Simulation summary

Task: estimate the r²SCAN+rVV10 result for Co2AgCu (11-20) in R3m, no. 160 (d_slab = 7.8 Å).
Answer: net magnetization 1.0 Bohr magnetons per atom

Q: What does DFT (LDA) give for the (11-20) surface of TiV3C2P2 in P3m1 (6.1 Å film)?
A: The work function Φ is 4.7 eV.